Computed values

* gaseous In(SiH3): ωB97X-D3(BJ) dipole moment 1.72 D
* isolated Cr⁰–Cs⁰ atom pair, sign convention: + for a positive Cs end, state: lowest found: scalar-relativistic r2SCAN dipole moment (1.3 Å apart) -0.35 D, dipole moment (1.4 Å apart) -0.21 D, dipole moment (1.5 Å apart) 0.03 D, dipole moment (1.6 Å apart) 0.43 D, dipole moment (1.8 Å apart) 5.79 D, dipole moment (2 Å apart) 6.04 D
* gaseous MoO2((CH3)3CNH)Br: ωB97X-D3(BJ) dipole moment 4.97 D
* gaseous PMe3, name: trimethylphosphine: ωB97M-V without VV10//ωB97X-D3(BJ) dipole moment 1.19 D
* gaseous AsCl2(NCO), name: dichloro(isocyanato)arsine: ωB97M-V without VV10//ωB97X-D3(BJ) dipole moment 2.04 D
* isolated Ne⁰–Ni⁰ atom pair, sign convention: + for a positive Ni end, state: lowest found: scalar-relativistic r2SCAN dipole moment (0.15 Å apart) -1.76 D, dipole moment (0.2 Å apart) -1.12 D, dipole moment (0.25 Å apart) -0.56 D, dipole moment (0.3 Å apart) 1.29 D, dipole moment (0.35 Å apart) 1.39 D, dipole moment (0.4 Å apart) 0.68 D
* gaseous Ti2(C6H15NSi)2(NMe2)4 (C6H15NSi has SMILES CC[Si]([N-2])(CC)CC), from the crystal with space group P21/c, 2 formula units per primitive cell: rev-vdW-DF2 dipole moment 0.00 D, lowest harmonic wavenumber 32 cm-1, mean Ti-N bond length 1.926 Å, mean bridged Ti-Ti distance 2.798 Å
* gaseous In(SiMe3)3: PBE0-D3(BJ) dipole moment 0.06 D, HOMO energy -5.82 eV, computed HOMO-LUMO gap 3.86 eV, zero-point energy 874.3 kJ/mol, standard entropy at 298 K 746 J/(mol K), harmonic wavenumber of the strongest infrared band 848 cm-1